Calculated properties

When LaY2Ni2CuSi5Se (space group Pmmn) is calculated with r2SCAN, the rigidity modulus is 59 GPa and the tensile modulus is 148 GPa.
We ran r2SCAN on La3Si6N11 (space group P4bm) and found that its rigidity modulus is 104 GPa and its tensile modulus is 258 GPa.
When TlTaO3 (space group Pm-3m) is calculated with r²SCAN+rVV10, the rigidity modulus is 119 GPa and the tensile modulus is 302 GPa.
When titanium tin carbide (Ti6Sn2C) (space group Fm-3m, cubic) is calculated with r2SCAN, the rigidity modulus is 56 GPa and the tensile modulus is 148 GPa.